Computed values

[r²SCAN] MgRuSi (#129): theoretical density = 5.10 g cm⁻³, cohesive energy Ec = 4.73 eV atom⁻¹, electronic density of states at the Fermi level N(EF) = 0.392 per eV per atom
[r²SCAN+rVV10] Cs2CaSnPo4 (#121): modulus of rigidity (G) = 8.1 GPa, elastic modulus (E) = 20.8 GPa
[r²SCAN+rVV10] Ba2Lu6S11 (#12): magnetization M = 0.00 μB/atom
[r²SCAN] Cs3Cu2O3 (#139): theoretical density = 4.69 g cm⁻³, E_compound − E_competing phases = 53 meV per atom, cohesive energy Ec = 3.37 eV atom⁻¹, electronic density of states at the Fermi level N(EF) = 0.50 per eV per atom
[r²SCAN] LiNiAsO4 (#74), element: Li: energy above hull (E_hull) of the Li-free host framework = 149 meV per atom
[GGA-PBE] Ba3ClF5 (#11): magnetization M = 0.00 μB/atom
[PBEsol+DMFT at 600 K] BeCrCl4 (#132), double counting: following, kelvin: 600: DMFT magnetic-ion character of the band-edge states (lesser of the two edge values, 0 if there is no gap or a broad band defines it) = 73 %, site-averaged persistent magnetic moment μ_Cr in DMFT = 4.0 μB
[r²SCAN+U] BeMnSiO4 (I212121): theoretical density = 3.81 g cm⁻³
[GGA-PBE] CsMnCrF6 (#74): magnetization M = 0.00 μB/atom
[GGA-PBE] spinel ZnV2O4: formation energy per atom = -2.05 eV atom⁻¹
[GGA-PBE] HoTl (Pm-3m): theoretical density = 11.32 g cm⁻³, E_compound − E_competing phases = -17 meV per atom, electronic density of states at the Fermi level N(EF) = 0.83 per eV per atom
[HSE] NaLi2As (#225): calculated Eg^dir = 2.41 eV
[r²SCAN] Li4PdO3 (#47): formation energy per atom = -1.61 eV atom⁻¹
[HSE] La3CN (#12): calculated band-gap energy = 0.00 eV
[r²SCAN] Ba6Au2Pb (Immm): volume = 42.4 Å3/atom
[r²SCAN+U, with Eu²⁺ and U = 5 eV] EuBeF4 (#88): position of the lowest unoccupied 4f level (r2SCAN+U) = 15.4 eV, uppermost filled 4f level position calculated with r2SCAN + Hubbard U = 4.5 eV
[r²SCAN+D4] CPNF2 (#31): calculated band-gap energy = 3.82 eV
[HSE] LuAgZnTe3 (#160): calculated band-gap energy = 1.67 eV
[r²SCAN] Cu2Fe5S8 (P-4m2): formation energy per atom = -0.47 eV atom⁻¹
[r²SCAN] Cu7TlSn (P4/nmm): theoretical density = 9.11 g cm⁻³, cohesive energy Ec = 3.58 eV atom⁻¹, electronic density of states at the Fermi level N(EF) = 0.395 per eV per atom
[GGA-PBE] Cs2PoO3 (#147): formation energy per atom = -1.30 eV atom⁻¹
[HSE] Na2PtO3 (#70): calculated Eg^dir = 3.36 eV
[r²SCAN] LuMn3CoB (#191): maximum local moment m_max = 2.87 μB, saturation magnetic polarisation Js = 1.41 T, abs(P(EF)) = 53 %, FM stabilisation energy against the most favourable competing order = 56 meV per magnetic atom
[r²SCAN] Mo2NiC2 (#139): formation energy per atom = 0.04 eV atom⁻¹